{"formula": "monoclinic Hf4Se5Te3", "sg": "Pm, monoclinic", "xc": "r2SCAN+D3(BJ)", "unit-cell edge length a [Å]": 6.531, "b lattice parameter [Å]": 7.673, "unit-cell parameter c [Å]": 6.630, "ρ_calc [g/cm³]": 7.458, "average nearest-neighbour interatomic distance [Å]": 2.718, "conventional unit-cell parameter β [degrees]": 91.79}